At the GGA-PBE level, a two-dimensional (2D) nanosheet of ordered NbS₀.₅Te₁.₅ (remark: doubtful) shows a vacuum work function of 5.15 eV. According to revPBE, a (001) slab of fcc cobalt (6.9-Å-thick slab) has a vacuum work function of 4.13 eV. When Co (fcc, Fm-3m) is measured, the work function is 5 eV. At the GGA-PBE level, a (101̄0) slab of PtAu (R3̄m) (6.6-Å-thick slab) shows a vacuum work function of 5.52 eV. At the r2SCAN+D3(BJ) level, a (010) slab of HfTaNbC₃ (Imm2) (9.0-Å-thick slab) shows a vacuum work function of 3.40 eV.